Calculations on FeHf3Ru4 [P4/mmm, no. 123] with DFT-r2SCAN yield a ρλ product along the least favorable axis of 22.9 ×10⁻¹⁶ Ω m² and a spin polarization of the current of 4 %. With DFT-HSE06, we obtain for IrPSe [Pbca, no. 61] a calculated direct gap Eg^dir of 2.40 eV, a calculated band gap in the presence of spin-orbit coupling of 2.31 eV and a calculated minimum direct band gap with spin-orbit coupling of 2.36 eV.